{"compound": "interstitial H atom close to the interface of HfO₂/SiO₂ with Si₀.₇₅Ge₀.₂₅(001) pseudomorphically strained to Si", "system": "0.3 Å into the amorphous SiO2 from interface 4, the lower (001) face of Si0.75Ge0.25 against SiO2, bonded to 1 O at charge +1, bonded to 1 Si at charge -1", "method": "TASK", "remark": "one site in one model; shallow levels aren't counted; its depth differs with its charge", "thermodynamically stable charge state for all Fermi levels in the Si₀.₇₅Ge₀.₂₅ gap [e]": -1}